r2SCAN predicts that NiCuGa4 (P4/mmm) has a middle principal plasma frequency normalised by the highest of 1, a solar absorption efficiency of a flat surface of 25 %, a visible light transmittance of a film 10 nm thick of 28 %, a plasmonic FOM (−Re ε/Im ε) at 633 nm of 0.51, a reflectance R at λ = 633 nm of 57 % and a polarization contrast in reflectance at 633 nm of 2 points. r2SCAN gives CrMoO4 (Cmmm) a compression modulus of 247 GPa. r2SCAN+rVV10 predicts that cubic zinc indium sulfide (Fd-3m) (temperature: 300, grain: 20) has a largest eigenvalue of κ_lat (r2SCAN, phonon BTE, T = 300 K) of 7.24 W m-1 K-1, an isotope-pure κ_ph at T = 300 K, averaged over directions (BTE, r2SCAN) of 7.28 W m-1 K-1, a proportion of heat-carrying phonon scattering due to four-phonon interactions in an r2SCAN BTE calculation at 300 K of 9.8 %, a phonon mean free path at which the normalized cumulative κ_L reaches 0.5 (BTE with r2SCAN, T = 300 K) of 163.0 nm, a r2SCAN-BTE κ_l ∥ a at 300 K of 7.24 W m-1 K-1 and a lattice contribution to the thermal conductivity along b at 300 K (Boltzmann transport, r2SCAN meta-GGA) of 7.24 W m-1 K-1. r2SCAN+rVV10 predicts that a (001)-oriented AgMg2InSe4 surface (Cm) has an E_surf of 0.53 J/m². r2SCAN+rVV10 gives a (140)-oriented InGeTe2 surface (P2_1/c) (remark: perhaps lowered by a distortion) an E_surf of 0.27 J/m². r2SCAN predicts that Ti2TaWC4 (P2/m) has a ΔE_f of -0.70 eV/atom. r2SCAN+rVV10 predicts that Zn3GeP2Se2 (I-42d) has a net magnetic moment μ of 0.00 μ_B/atom. r2SCAN0 predicts that lanthanum(III) tungstate (P-1) has a net magnetic moment μ of 0.00 μ_B/atom.